Computed values

Compound	Space group	System	Functional	Remark	Result
CoNiO2	R-3m	-	AM05	-	density of states within about 0.2 eV of the Fermi level 0.592 states/eV per atom; mean Fermi velocity 2.018 10⁵ m/s
NbPd3W2	P4/mmm	-	PET-OMat-S (machine-learned potential)	without LO-TO splitting	highest zone-center phonon 214 cm⁻¹
AlB4P4Sb	I-4	-	DFT (LDA)	-	formation energy -0.2 eV per atom
SiZn2	Immm	-	rVV10	doubtful: it relaxed to a cell whose proportions differ from the given one's by over 8%	density of states within about 0.2 eV of the Fermi level 0.313 states/eV per atom; mean Fermi velocity 13.12 10⁵ m/s
La6Al2O	Fm-3m	+0.75% uniaxial strain along [110]	DFT-r2SCAN	-	volume 29 Å³ per atom
GeLa2SnZn2	P-6m2	-	DFT-PBEsol	-	elastic constant C33 95.25 GPa; elastic constant C44 54.08 GPa; Poisson's ratio (Hill average) 0.225; longitudinal speed of sound in a polycrystal 4.478 km/s; transverse speed of sound in a polycrystal 2.668 km/s; elastic Debye temperature 305.3 K
Ta4NiCo	I422	+1.5% uniaxial strain along [001]	BEEF-vdW	-	volume 16 Å³ per atom
CSScY	R3m	-	DFT-PBEsol	without LO-TO splitting	highest zone-center phonon 494 cm⁻¹
MgVO3	Cmcm	-	DFT-PBEsol	-	formation energy -2.6 eV per atom
MoNbW4	Amm2	-	DFT-HSE06	-	calculated band gap 0.0 eV
Pt2SSe2Te	P3m1	-	r2SCAN+rVV10	-	density 8.755 g/cm³; mean distance to the nearest neighbour 2.518 Å; lattice constant a 3.740 Å; lattice constant c 11.08 Å; mean distance from the Pt site to its first shell of neighbours 2.504 Å
BaCuLaS4	I4mm	-	DFT-HSE06	-	elastic constant C33 114.9 GPa; elastic constant C44 35.40 GPa; Poisson's ratio (Hill average) 0.382; longitudinal speed of sound in a polycrystal 4.368 km/s; transverse speed of sound in a polycrystal 1.908 km/s; elastic Debye temperature 227.9 K